compound & space group & case & method & remark & result \\
\hline
Li2MgI4 & Cmmm & neutral I-on-Mg antisite, 42-atom cell & PBEsol & - & total magnetization of the cell 3 μ_B; largest local spin magnetic moment μ_spin 1.080 μ_B \\
CrUC₂ & #62 & boron dopant on a carbon site (6-fold site), 1/16 substitution & HSE06 & doubtful: it includes the strain energy of another functional's geometry & substitution energy 0.86 eV \\
MoWTa₂C₄ & #156 & niobium dopant on a tantalum site (site 1 of 2), 1/8 substitution & vdW-DF3-opt2 & doubtful: it includes the strain energy of another functional's geometry & substitution energy 0.08 eV \\
polar orthorhombic zirconium dioxide & - & barium dopant on a zirconium site, 1/16 substitution & MACE-MPA-0+D3(BJ) (machine-learned potential) & - & substitution energy 7.31 eV \\
In₄P₃As & #156 & silicon dopant on an arsenic site (site 1 of 2), 1/6 substitution & optPBE-vdW & - & calculated E_LUMO − E_HOMO 0.000 eV \\
Ca₃Sr₂Ba₂ & #166 & hafnium dopant on a calcium site (next to 3 Ba, 1 Ca and 4 Sr), 1/12 substitution & OFR2 & - & D(E) averaged from about 0.4 eV below to about 0.4 eV above E_F 1.520 states/eV per atom \\
MoV₂Ti & - & (110)-oriented film, approximately 9 Å thick, with Ta on the outermost Ti sites & r²SCAN & - & electron work function 4.80 eV \\
Sc₃Y₄ & #139 & - & vdW-DF & doubtful: it includes the strain energy of another functional's geometry & formation energy per atom 0.08 eV per atom \\
Sc3AgAl3Ge2 & P-62m & - & PET-OMat-S (machine-learned potential) & - & V/N 18.3 A^3/atom \\
CoSb2O3Br2 & - & Pb substituting for Sb in a sheet, 12.5% Pb & HSE06 & not the ground state; doubtful & calculated largest spacing between adjacent energy levels near the Fermi level 1.766 eV \\
Pd₄LaP₂ & #136 & - & PBEsol & - & D(E) averaged from about 0.4 eV below to about 0.4 eV above E_F 0.621 states/eV per atom \\
NbNi5 & F-43m & - & HSE06 & - & D(E) averaged from about 0.4 eV below to about 0.4 eV above E_F 0.469 states/eV per atom \\